First-principles data

Co4ZnIn3 (space group P4/mmm) was studied in r2SCAN, where its formation energy equals 0.22 eV per atom. CrPt2Ni (space group I-4m2) was studied in PBEsol, where its formation energy equals -0.17 eV per atom. Nb4VRh5 (space group P4/mmm) was studied in RPA@r²SCAN, where its formation energy equals -0.42 eV per atom. Within HSE06, Ti4Mo3 (space group Cm) is found to have a formation energy of -0.06 eV per atom. Ru2N (space group I41/amd) was studied in optB88-vdW (remark: doubtful: it includes the strain energy of another functional's geometry), where its formation energy equals 0.37 eV per atom. Within rSCAN, Sn2PbCdTe4 (space group Cmmm) (remark: doubtful: it includes the strain energy of another functional's geometry) is found to have a formation energy of -0.34 eV per atom. Within r²SCAN+rVV10, HfReSe3Te (space group P3m1) (remark: doubtful) is found to have a formation energy of -0.69 eV per atom. Within r2SCAN, Hf3Si (space group Cmcm) is found to have a formation energy of -0.28 eV per atom. Within r2SCAN, Ni3Pt5Si4 (space group I-42m) (I-42m configuration, 58% heteroatomic pairs) is found to have a formation energy of -0.62 eV per atom. Sc2Sn3 (space group Immm) was studied in PET-MAD-S 1.6 (machine-learned potential), where its formation energy equals -0.49 eV per atom. Within RPA@r²SCAN, MgWN2 (space group P63/mmc) is found to have a formation energy of -1.00 eV per atom. Within MS-B86bl, Fr2PdF5 (space group P4/mmm) (remark: doubtful: it includes the strain energy of another functional's geometry) is found to have a formation energy of -2.01 eV per atom. BaSrTl4Se4 (space group P2/m) was studied in rVV10, where its formation energy equals -1.06 eV per atom. Within rev-vdW-DF2, HfZrMo2S4Se4 (space group C2/m) is found to have a formation energy of -1.00 eV per atom. Within SevenNet-0+D3(BJ) (machine-learned potential), Cd2BiPO6 (space group Cmc21) is found to have a formation energy of -1.71 eV per atom. Within r2SCAN, ErZn5 (space group P6/mmm) is found to have a formation energy of -0.37 eV per atom.